Computed values

r²SCAN+rVV10 gives La2SeS2 (space group P-3m1) a minimum La–S interatomic distance of 2.81 Å and a minimum La–Se interatomic distance of 3.26 Å. r2SCAN meta-GGA predicts that Co3Zn5 (space group Cmmm) has a PDOS(E_F) of cobalt 3d orbitals per eV per atom of Co of 0.37 and a PDOS(E_F) of zinc 3d orbitals per eV per atom of Zn of 0.008.